1. 6-atom W cluster on the bare TiN(100) surface, unreacted with the surface: RPBE (remark: the same calculation in r2SCAN+rVV10 missed its lab check; a larger cell may hold a lower, longer shape) energy of the heaped or upright form less the flat-lying form -0.39 eV
2. Cu_6 cluster on H-terminated 4H-SiC(0001) (one H per top-layer Si atom), unreacted with the surface: HSE06+D3(BJ)//r2SCAN+rVV10 (remark: the same calculation in r2SCAN+rVV10 missed its lab check; rests on an intact structure that is metastable against reacting with the surface) energy of the heaped or upright form less the flat-lying form -0.30 eV
3. gold cluster (n = 5) on a bare monoclinic-phase HfO$_{2}$(-111) substrate, unreacted with the surface: DFT (PBEsol) (remark: the same calculation in r2SCAN+rVV10 missed its lab check; rests on an intact structure that is metastable against reacting with the surface) energy of the heaped or upright form less the flat-lying form -0.08 eV
4. a 2-atom Pt cluster on Ru(0001), with a quarter layer of O in hcp hollows (2×2), unreacted with the surface: r2SCAN+rVV10 (remark: this method missed its lab check; rests on an intact structure that is metastable against reacting with the surface; the slab's magnetism may be an artefact) energy of the heaped or upright form less the flat-lying form 2.48 eV
5. cluster of 6 Ni atoms on a WSe$_{2}$ monolayer, unreacted with the surface: HSE06+D3(BJ)//r2SCAN+rVV10 (remark: the same calculation in r2SCAN+rVV10 missed its lab check; the program warned about an electronic state; the flat form isn't level) energy of the heaped or upright form less the flat-lying form -1.20 eV
6. a 5-atom Mn cluster on bare cubic TaN(100), distorted, unreacted with the surface: r2SCAN+rVV10 (remark: this method missed its lab check; the slab's magnetism may be an artefact; a soft, vacancy-free slab, unlike the real crystal) energy of the heaped or upright form less the flat-lying form -0.22 eV
7. a 5-atom Pt cluster on W(110), unreacted with the surface: RPBE (remark: the same calculation in r2SCAN+rVV10 missed its lab check) energy of the heaped or upright form less the flat-lying form 2.15 eV
8. a 5-atom In cluster on Ta(110), unreacted with the surface: DFT (PBEsol) (remark: the same calculation in r2SCAN+rVV10 missed its lab check) energy of the heaped or upright form less the flat-lying form 0.69 eV
9. Pt(111)-supported Pt5 cluster, unreacted with the surface: RPBE (remark: the same calculation in r2SCAN+rVV10 missed its lab check) energy of the heaped or upright form less the flat-lying form 0.41 eV
10. a 4-atom Ti cluster on a free monolayer of MoS2, with one top S in 16 missing, unreacted with the surface: rev-vdW-DF2 (remark: the same calculation in r2SCAN+rVV10 missed its lab check; rests on an intact structure that is metastable against reacting with the surface; the flat form isn't level) energy of the heaped or upright form less the flat-lying form 0.96 eV
11. 4-atom Ir nucleus on a Cu(100) substrate, unreacted with the surface: RPBE (remark: the same calculation in r2SCAN+rVV10 missed its lab check; a larger cell may hold a lower, longer shape) energy of the heaped or upright form less the flat-lying form 1.23 eV
12. Rh_3 adsorbed on pristine rutile TiO$_{2}$(110), unreacted with the surface: DFT (PBEsol) (remark: the same calculation in r2SCAN+rVV10 missed its lab check; depends on the slab's thickness) energy of the heaped or upright form less the flat-lying form 0.37 eV
13. a 5-atom Ag cluster on bare GaN(10-10), unreacted with the surface: r2SCAN+rVV10 (remark: this method missed its lab check) energy of the heaped or upright form less the flat-lying form 0.27 eV
14. a 4-atom Mn cluster on monolayer h-BN, unreacted with the surface: rev-vdW-DF2 (remark: the same calculation in r2SCAN+rVV10 missed its lab check; the flat form may be barely stable, or a saddle; its magnetic state differs between methods) energy of the heaped or upright form less the flat-lying form 0.03 eV
15. Cu4 adsorbed on NH$_{2}$-terminated α-cristobalite SiO$_{2}$(101) with 4.9 groups per nm², unreacted with the surface: r2SCAN+rVV10 (remark: this method missed its lab check; may include a change of the surface itself; the surface is metastable, as it has a lower form; the flat form isn't level) energy of the heaped or upright form less the flat-lying form 0.18 eV
16. Ag_6 on H-terminated Si(100)-(2×1), one H per dimer atom, unreacted with the surface: DFT (PBEsol) (remark: the same calculation in r2SCAN+rVV10 missed its lab check; rests on an intact structure that is metastable against reacting with the surface; the flat form isn't level) energy of the heaped or upright form less the flat-lying form 0.11 eV
17. 3-atom Zn cluster on the bare AlN(10-10) surface, unreacted with the surface: rev-vdW-DF2 (remark: the same calculation in r2SCAN+rVV10 missed its lab check; the flat form isn't level) energy of the heaped or upright form less the flat-lying form 0.30 eV
18. a 2-atom Au cluster on bare α-Al2O3(0001), unreacted with the surface: r2SCAN+rVV10 (remark: this method missed its lab check; the flat form isn't level) energy of the heaped or upright form less the flat-lying form 0.36 eV
19. a 6-atom Ir cluster on bare β-Si3N4(0001), unreacted with the surface: r2SCAN+rVV10 (remark: this method missed its lab check; the surface is metastable, as it has a lower form) energy of the heaped or upright form less the flat-lying form 0.21 eV
20. 6-atom Pd nucleus on a Mo(110) substrate, unreacted with the surface: RPBE (remark: the same calculation in r2SCAN+rVV10 missed its lab check) energy of the heaped or upright form less the flat-lying form 1.68 eV
21. Al_6 on ML 1T-PtSe$_{2}$, unreacted with the surface: rev-vdW-DF2 (remark: the same calculation in r2SCAN+rVV10 missed its lab check; a larger cell may hold a lower, longer shape; rests on an intact structure that is metastable against reacting with the surface) energy of the heaped or upright form less the flat-lying form -0.05 eV
22. ruthenium cluster (n = 4) on a bare monoclinic-phase ZrO$_{2}$(-111) substrate, unreacted with the surface: HSE06+D3(BJ)//r2SCAN+rVV10 (remark: the same calculation in r2SCAN+rVV10 missed its lab check; the program warned about an electronic state) energy of the heaped or upright form less the flat-lying form 0.19 eV
23. Mo_4 on bare β-Mo$_{2}$N-type tetragonal W$_{2}$N(001), unreacted with the surface: r2SCAN+rVV10 (remark: this method missed its lab check; rests on an intact structure that is metastable against reacting with the surface; the slab's magnetism may be an artefact; the surface is metastable, as it has a lower form) energy of the heaped or upright form less the flat-lying form 1.70 eV
24. 5-atom Rh cluster on the bare MgO(100) surface, unreacted with the surface: DFT (PBEsol) (remark: the same calculation in r2SCAN+rVV10 missed its lab check; the flat form isn't level) energy of the heaped or upright form less the flat-lying form -1.85 eV